| formula | system | method | remark | initial-state contribution to the Zn 1s binding energy shift from the average over Zn atoms in the defect-free film [eV] | Zn 1s binding energy shift in the initial-state approximation, relative to the same atom without the defect [eV] |
|---|---|---|---|---|---|
| indium zinc oxide (amorphous, 1 In per 2 Zn) | Zn atom (bonded to 4 O; 2.62 Å from the defect) at interstitial H (charge +1; as a hydroxyl; nearest metals Zn at 2.5 Å, In at 2.6 Å, Zn at 2.6 Å, Zn at 2.6 Å and In at 3.0 Å) | DFT-r2SCAN | not checked against measurements; a learned potential made the glass; includes a lasting rearrangement of the glass; without the cell's charged background, about 0.2 eV higher per unit of positive charge; with the core hole its sign may differ | -0.20 | -0.16 |